1. polar o-phase (Pca21) ZrO2(001) with IrAl(110) top and bottom contacts shorted together, 8 cation planes thick, CsCl-type IrAl strained to fit the film, abrupt single-domain model, polarization counted from cubic fluorite, polarized from bottom to top, with one O moved from the film's outermost layer into the electrode at the bottom interface, one per 80 Å², neutral cell: r2SCAN+rVV10 (remark: not checked against measurements; an electrode reconstructed) distance from the vacancy to the nearest Zr atom after relaxation 2.19 angstrom, distance from the vacancy to the nearest O atom after relaxation 2.22 angstrom, distance from the vacancy to the nearest Ir atom after relaxation 2.01 angstrom, distance from the vacancy to the nearest Al atom after relaxation 1.74 angstrom, distance from the moved O to the nearest O (after relaxation) 2.85 Å, relaxed distance from the displaced O to its nearest Ir neighbor 2.02 angstrom
2. FE Hf0.5Zr0.5O2(111) (Pca2_1) between (111)-oriented platinum plates with no voltage across them, 6 cation planes thick, ordered alloy, fcc Pt strained to fit the film, abrupt single-domain model, polarization counted from cubic fluorite, polarized from bottom to top, with one O vacancy just above cation plane 5 from the bottom (by its place in the cubic fluorite), on a site that is fourfold in the bulk, one per 45 Å², neutral cell: r2SCAN+rVV10 (remark: not checked against measurements; an electrode reconstructed) distance from the vacancy to the nearest Zr atom after relaxation 2.24 angstrom, distance from the vacancy to the nearest O atom after relaxation 2.00 angstrom, distance from the vacancy to the nearest Hf atom after relaxation 2.22 angstrom